DFT results

With ωB97X-D3(BJ), we obtain for gaseous BBr2(SH)⁺ (doublet, cation of: dibromo(sulfanyl)borane) a shortest B–Br bond length (central atom to ligand) of 1.826 Å, a maximum B–Br distance (central atom to ligand) of 1.882 Å, a B–S distance of 1.876 Å, a θ_Br-B-Br of 132 degrees, a Br-B-S bond angle (min.) of 100 degrees and a maximum Br–B–S valence angle of 128 degrees.